Simulation summary

## Bi2InSbSe6 (space group Pm)
hybrid DFT (HSE06) results
density: 6.303 g/cm³
mean distance to the nearest neighbour: 2.786 Å
lattice constant a: 7.046 Å
lattice constant b: 4.054 Å
lattice constant c: 10.58 Å
β of the conventional cell: 100.4 °

## TaNbGe2Si2 (space group C2/m)
SOGGA results
formation energy: -0.50 eV per atom

## AgTeO (space group P1), biaxial ε_∥ = -2%, (001) plane
DFT (PBEsol) results
volume: 19.1 Å³ per atom

## Ag3Cu (space group P4/mmm)
rev-vdW-DF2 results
formation energy: 0.05 eV per atom

## aluminium nitride (space group P42/mnm), +2% equibiaxial strain in (110), other strain components zero
DFT (LDA) results
calculated band gap: 3.83 eV
expt.: unstrained AlN (P63mc): band gap 6.02 eV

## Hf2TiSeS5 (space group Cm)
rVV10 results
remark: doubtful: the cell and its end members may not have kept one structure
energy of mixing from Hf2TiS6 and Hf2TiSe6 in the C2/m structure: 2.997 meV/atom

## InGa2Al2N5 (space group R3m)
TM results
hole mass (harmonic mean over directions): 0.552 m_e

## Pt2PdGa (space group Fmmm)
DFT (PBEsol) results
resistivity at 300 K: 21.8 μΩ cm

## chalcopyrite CuBSe2 (space group I-42d), +0.5% biaxial strain in the (001) plane
r²SCAN+D3(BJ) results
calculated band gap: 1.64 eV

## TaW2MoP4 (space group P-6m2)
hybrid DFT (HSE06) results
calculated band gap: 0.00 eV

## Hg5S2Se2Te (space group R3m)
DFT (PBEsol) results
remark: without LO-TO splitting
highest zone-center phonon frequency: 257 cm⁻¹

## MgHgS2 (space group Pmc21)
PET-OMAD-S (machine-learned potential) results
formation energy: -0.80 eV per atom

## NbReS3Se (space group P3m1)
HSE06+D3(BJ) results
density of states within about 0.2 eV of the Fermi level: 0.364 states/eV per atom
spin polarisation near the Fermi level: 51.67 %
largest spin moment on one atom: 0.398 μB

## V2NbRu (space group P4/mmm)
r²SCAN+SOC results
density of states within about 0.4 eV of the Fermi level: 0.627 states/eV per atom

## HfPdGa (space group P-6m2)
DFT (r2SCAN) results
resistivity times mean free path, ρλ (along c): 5.245 10⁻¹⁶ Ω m²

## SrAlSn3 (space group I4mm)
PET-OMAD-S (machine-learned potential) results
remark: doubtful: this method may have relaxed the cell to another structure than the given one
bulk modulus: 45 GPa

## Nb3W (space group Fm-3m)
PET-MAD-S 1.6 (machine-learned potential) results
lowest optical phonon at the zone centre (negative if imaginary): 125.1 cm⁻¹

## CuSnAs2 (space group I-42d)
DFT (PBEsol) results
density of states within about 0.2 eV of the Fermi level: 0.495 states/eV per atom
shear modulus (Hill average): 13.25 GPa
Young's modulus (Hill average): 37.37 GPa
elastic constant C11: 76.21 GPa
elastic constant C12: 67.75 GPa
elastic constant C13: 62.84 GPa

## SrHfAu2 (space group P4/mmm)
DFT (r2SCAN) results
remark: doubtful
mean Fermi velocity: 4.217 10⁵ m/s

## Ti3GaC (space group Cmcm), -1.6% uniaxial strain along [001]
MACE-MPA-0 (machine-learned potential) results
volume: 14.0 Å³ per atom

## FePd3Al4 (space group P4/mmm)
SOGGA results
calculated band gap: 0.00 eV

## TaWMo2Si8 (space group Pmmm)
PET-OMat-S (machine-learned potential) results
remark: without LO-TO splitting
highest zone-center phonon frequency: 423 cm⁻¹

## PbSi4C (space group Imm2), under uniaxial strain of -1.2% in the [010] direction
DFT (r2SCAN) results
remark: doubtful: the k-mesh, or the interpolation on it, may be too coarse
lattice constant a: 3.471 Å
lattice constant c: 17.23 Å
shortest distance from C to its first shell of neighbours: 1.964 Å
longest distance from C to its first shell of neighbours: 1.964 Å

## dihafnium silicide (space group I4/mcm), +2% strain along [110], no Poisson relaxation
DFT (PBEsol) results
calculated band gap: 0.00 eV